DFT results

## NaICl2(10-10) surface (P6_3/mmc), film thickness 7.6 Å
vdW-DF3-opt2 results
remark: doubtful: it includes the strain energy of another functional's geometry
surface energy: 0.15 J/m^2

## SnNiSc(10-10) surface (P-62m), film thickness 12.3 Å
HSE06 results
remark: doubtful: it includes the strain energy of another functional's geometry
surface energy: 1.59 J/m^2

## GaNb4Ge(101) surface (P4/mcc), film thickness 4.0 Å
r2SCAN+SOC results
remark: doubtful: it includes the strain energy of another functional's geometry
surface energy: 2.04 J/m^2

## GaPt2Mg(10-10) surface (P6_3/mmc), film thickness 11.0 Å
r2SCAN+SOC results
remark: doubtful: it includes the strain energy of another functional's geometry
surface energy: 1.68 J/m^2

## Sn2Au(001) surface (C2/c), film thickness 4.3 Å
HISS results
remark: doubtful: it includes the strain energy of another functional's geometry
surface energy: 0.56 J/m^2

## RuCr4(100) surface (I4/m), film thickness 12.8 Å
r2SCAN results
surface energy: 3.22 J/m^2

## HgCu2GeS3Te(010) surface (Cm), film thickness 11.9 Å
r2SCAN+SOC results
remark: doubtful: it includes the strain energy of another functional's geometry
surface energy: 0.40 J/m^2

## PuAs(110) surface (Fm-3m), film thickness 12.2 Å
r2SCAN results
remark: doubtful: it includes the strain energy of another functional's geometry
surface energy: 1.26 J/m^2